Computed values

Compound	Space group	Theory	Orientationally averaged effective hole mass (harmonic average) [m₀]	Voigt–Reuss–Hill shear modulus [GPa]	Young's modulus (Voigt–Reuss–Hill average) [GPa]	Γ-point frequency of the computational cell's topmost phonon branch [cm^-1]	Energy of mixing ΔE$_{mix}$ (reference states: AuAlS$_{2}$ and AuAlSe$_{2}$, both in space group P2/c) [meV atom⁻¹]	Poisson's ratio ν$_{H}$ in the Hill approximation
ordered AuAlSe$_{0.5}$S$_{1.5}$	P1, triclinic	DFT (PBEsol)	0.346	32.95	86.86	435.7	6.763	0.318